Simulation summary

| Compound | Symmetry | System | Method | Remark | Result | observed |
|---|---|---|---|---|---|---|
| Ba5Al5Sn intermetallic | P-6m2 | Cd_Sn center, 1/4 substitution | GGA-PBEsol | - | substitutional energy 1.53 eV | - |
| Ge4SeTe3 | Cm | Br_Se center, 1/4 substitution | HSE06 | - | calculated largest eigenvalue gap in the neighborhood of the Fermi level 0.683 eV; calculated highest occupied to lowest unoccupied eigenvalue gap 0.000 eV | - |
| Ga3Al3PSb5 | Pmm2 | As substituting for Sb (site 4 of 5), 1 in 10 | r2SCAN+rVV10 | - | substitutional energy -0.51 eV | - |
| Sc4SnC2Se | P-6m2 | - | PET-MAD-S 1.6 (machine-learned potential) | - | K_0 91 GPa | - |
| WPd6Zn intermetallic | P4/mmm | - | r²SCAN | - | a 3.887 Å; lattice parameter c 7.776 Å | - |
| IrZn8 | - | (100) film, about 8 Å thick ({110} on the underlying cubic axes), with Ag for the outermost Zn | r²SCAN | - | calculated band gap E_g 0.00 eV | - |
| Sc2PdSi2 (scandium palladium silicide) | P4/mbm | (1 0 0) slab, 6.3 Å thick layer | GGA-PBEsol | - | workfunction 3.73 eV | - |
| MgCd2Zn2Se5 | R3m | neutral Se interstitial, 40-atom cell, from the pure elements | r²SCAN | - | formation energy E_f 1.59 eV | - |
| Ti3Ir2NiInAl2 | Amm2 | neutral Al vacancy, 27-atom cell, from the pure elements | SevenNet-l3i5 (machine-learned potential) | - | formation energy E_f 2.36 eV | - |
| LaAlSiO5 | C2/c | - | HSE06 | - | calculated band gap E_g 6.87 eV | - |
| CdCo3O4 (cadmium cobalt oxide) | Pm-3m | - | GGA-PBEsol | not the ground state | density 7.119 g/cm³; average nearest-neighbor distance 2.176 Å; a 4.351 Å; mean separation ⟨d⟩ between cadmium and its 6 closest neighbors 2.176 Å; mean separation ⟨d⟩ between cobalt and its 6 closest neighbors 2.176 Å | - |
| Fe6ZnInN2 (iron zinc indium nitride) | Fm-3m | Fe_In^{×} center, supercell size: 40 atoms, reference: pure elements | GGA-PBEsol | - | formation energy E_f 0.25 eV | - |
| Co3RhPt2Al8 intermetallic | Cm | - | r2SCAN+rVV10 | - | mean atomic volume 13.7 Å^3/atom | - |
| Na3MoCl6 | P-31c | - | BEEF-vdW | - | largest local magnetic moment (spin contribution) 2.515 μB | - |
| Nb4W2C5 (niobium tungsten carbide) | C2 | P_C center (site 4 of 5), 1/15 substitution | HISS | - | average DOS within approximately ±0.4 eV of the Fermi level 0.342 states/eV per atom | - |
| HfPtS4 (hafnium platinum sulfide) | C2/m | sheet, 2-layer-thick film | r2SCAN+D3(BJ) | - | calculated band gap E_g 1.35 eV | - |
| Ti4RhPd intermetallic | P4/mmm | (1 1 0) slab, 8.6 Å thick layer | r²SCAN | - | surface energy σ 2.16 J m⁻² | - |
| LaPd4Sn6 intermetallic | - | (001) film, film thickness ~10 Å, plane indexed on the ordered lattice, Ge replacing the outermost Sn atoms | PBEsol+DMFT | - | largest lasting magnetic moment of any d shell in the paramagnetic regime 0.000 μB; largest instantaneous d-shell moment m_inst 0.720 μB; quasi-particle mass in units of the bare band mass 1.007 | - |
| In2AlN2As | Imm2 | (100) surface, 5.5 Å film | HSE06 | - | calculated minimum direct energy gap 1.554 eV | - |
| Al5P2As3 | C2 | Se substituting for As (site 1 of 2), 8.33% Se | HSE06 | - | calculated highest occupied to lowest unoccupied eigenvalue gap 0.000 eV | - |
| ScTlGeBr6 | P312 | - | TM | - | hole effective mass m_h* harmonically averaged over directions 4.611 m₀ | - |
| CoNiCu2 intermetallic | R3m | (11-20) slab, 3.7 Å thick layer | GGA-PBEsol | - | surface energy σ 2.35 J m⁻² | - |
| Ca3Pd2Sn3 intermetallic | C2/m | (0 1 0) slab, 6.9 Å thick layer | AM05 | doubtful: it includes the strain energy of another functional's geometry | surface energy σ 1.17 J m⁻² | - |
| WMn2Si | P4/mmm | neutral W vacancy, 32-atom cell | OFR2 | doubtful | M_tot per cell 6.094 μB | - |
| kesterite Cu2ZnSnSe4 | - | - | r2SCANh | doubtful | calculated largest eigenvalue gap in the neighborhood of the Fermi level 0.641 eV | band gap 1.05 eV (kesterite, 300 K, direct) |
| CsRb3C4O4 | Amm2 | - | GGA-PBEsol | - | mean atomic volume 18.9 Å^3/atom | - |
| TaW3SSe7 | Cm | V_Se^{×} center (site 6 of 7), simulation box of 24 atoms | GFN1-xTB (tight binding) | doubtful: the cells may differ in a second way, such as a distortion that only some of them made, so their differences needn't come from the stated change | average DOS within approximately ±0.4 eV of the Fermi level 0.262 states/eV per atom | - |
| Cs2ScCoBr6 | P-3m1 | neutral Br vacancy, 30-atom cell | r²SCAN | - | calculated largest eigenvalue gap in the neighborhood of the Fermi level 0.827 eV; calculated highest occupied to lowest unoccupied eigenvalue gap 0.827 eV | - |
| NiSbAs | Pmn2_1 | - | MACE-MPA-0 (machine-learned potential) | - | K_0 103 GPa | - |
| NbNi2Al | P4/mmm | (110) surface, 9.8 Å film | r²SCAN | - | average nearest-neighbor distance 2.466 Å; separation of the film's two opposite outermost atomic planes 8.139 Å; shortest nearest-neighbor distance 2.341 Å | - |
| NbWO4 (niobium tungsten oxide) | I4_1md | - | r2SCAN+rVV10 | - | E_form -2.46 eV per atom | - |
| SnHgS2 | P-1 | (100) surface, 7.5 Å film | r²SCAN | - | average DOS within approximately ±0.2 eV of the Fermi level 0.263 states/eV per atom | - |